Simulation summary

GGA-PBEsol gives CdHg3Se3Te (R3m) a C44 of 12.09 GPa, a Poisson's ratio (Hill) of 0.368, a polycrystalline P-wave velocity of 2.996 km/s, a polycrystalline shear wave velocity of 1.369 km/s and an elastic-constant Debye temperature T_D of 147.7 K.
PET-OMat-S (machine-learned potential) predicts that Al7P2As2Sb3 (R3m) has a C44 of 29.61 GPa, a Poisson's ratio (Hill) of 0.265, a Vickers hardness predicted by an empirical model of 5.047 GPa, a polycrystalline P-wave velocity of 5.407 km/s, a polycrystalline shear wave velocity of 3.060 km/s and an elastic-constant Debye temperature T_D of 344.4 K.
PET-OMat-S (machine-learned potential) gives Pb2CdS2Se (P-3m1) a C44 of 23.59 GPa, a Poisson's ratio (Hill) of 0.345, a polycrystalline P-wave velocity of 3.319 km/s, a polycrystalline shear wave velocity of 1.616 km/s and an elastic-constant Debye temperature T_D of 183.0 K.
PET-OMat-S (machine-learned potential) predicts that Mo1 Ni3 Zn2 (P4/mmm) has a C44 of 113.3 GPa, a Poisson's ratio (Hill) of 0.310, a polycrystalline P-wave velocity of 5.471 km/s, a polycrystalline shear wave velocity of 2.868 km/s and an elastic-constant Debye temperature T_D of 412.7 K.
PET-OMat-S (machine-learned potential) gives B1 Dy1 Pt1 Rh2 (P4/mmm) a C44 of 47.23 GPa, a Poisson's ratio (Hill) of 0.331, a polycrystalline P-wave velocity of 4.682 km/s, a polycrystalline shear wave velocity of 2.353 km/s and an elastic-constant Debye temperature T_D of 317.6 K.
MACE-MPA-0 (machine-learned potential) gives Cd1 Ga2 O6 Si1 (R3) a C44 of 47.44 GPa, a highest Γ-point phonon frequency of the simulation cell of 720.5 1/cm, a Poisson's ratio (Hill) of 0.335, a polycrystalline P-wave velocity of 6.628 km/s, a polycrystalline shear wave velocity of 3.302 km/s and an elastic-constant Debye temperature T_D of 507.1 K.
PET-OMAD-S (machine-learned potential) predicts that Ba1 N2 Zr1 (P4/nmm) has a C44 of 28.71 GPa, a Poisson's ratio (Hill) of 0.390, a polycrystalline P-wave velocity of 4.780 km/s, a polycrystalline shear wave velocity of 2.027 km/s and an elastic-constant Debye temperature T_D of 261.1 K.
SevenNet-0 (machine-learned potential) gives magnesium orthogermanate (I4̄2d) a C44 of 57.89 GPa, a highest Γ-point phonon frequency of the simulation cell of 743.6 1/cm and a Poisson's ratio (Hill) of 0.318.
GGA-PBEsol predicts that Cu1 In1 Mg1 Pt1 (F4̄3m) has a C44 of 71.60 GPa, a polarization-averaged intraband plasma energy of 7.788 eV, an orientation-averaged ρλ product of 9.173 10⁻¹⁶ Ω m² and a Poisson's ratio (Hill) of 0.389.
PET-MAD-S 1.6 (machine-learned potential) gives Ag2 Al1 Cu1 (I4/mmm) a C44 of 59.90 GPa, a Poisson's ratio (Hill) of 0.349, a polycrystalline P-wave velocity of 4.200 km/s, a polycrystalline shear wave velocity of 2.024 km/s and an elastic-constant Debye temperature T_D of 274.3 K.
vdW-DF3-opt2 gives CaSn2S3 (I4/mmm) a C44 of 15.92 GPa, a Poisson's ratio (Hill) of 0.275, a polycrystalline P-wave velocity of 4.793 km/s, a polycrystalline shear wave velocity of 2.672 km/s and an elastic-constant Debye temperature T_D of 307.4 K.
SevenNet-l3i5 (machine-learned potential) gives Al1 Sc1 Si1 (I4₁md) a C44 of 26.22 GPa, a Poisson's ratio (Hill) of 0.349, a polycrystalline P-wave velocity of 6.742 km/s, a polycrystalline shear wave velocity of 3.243 km/s and an elastic-constant Debye temperature T_D of 411.0 K.
PET-OMAD-S (machine-learned potential) gives I6 In1 Na2 Y1 (R3) a C44 of 6.28 GPa, a Poisson's ratio (Hill) of 0.347, a polycrystalline P-wave velocity of 2.132 km/s, a polycrystalline shear wave velocity of 1.032 km/s and an elastic-constant Debye temperature T_D of 101.2 K.
MACE-MPA-0 (machine-learned potential) predicts that CdHg4Se2Te3 (R3m) has a C44 of 11.44 GPa, a Poisson's ratio (Hill) of 0.338, a polycrystalline P-wave velocity of 2.807 km/s, a polycrystalline shear wave velocity of 1.389 km/s and an elastic-constant Debye temperature T_D of 142.5 K.
PET-OMAD-S (machine-learned potential) predicts that ordered Ga₀.₅Al₀.₅P (P3m1) has a C44 of 35.27 GPa, a Poisson's ratio (Hill) of 0.273, a Vickers hardness predicted by an empirical model of 6.440 GPa, a polycrystalline P-wave velocity of 6.485 km/s, a polycrystalline shear wave velocity of 3.626 km/s and an elastic-constant Debye temperature T_D of 440.5 K.
MACE-MPA-0 (machine-learned potential) gives Au2 Ga1 Y3 (P4/mmm) a C44 of 34.80 GPa, a Poisson's ratio (Hill) of 0.320, a polycrystalline P-wave velocity of 3.763 km/s, a polycrystalline shear wave velocity of 1.937 km/s and an elastic-constant Debye temperature T_D of 225.8 K.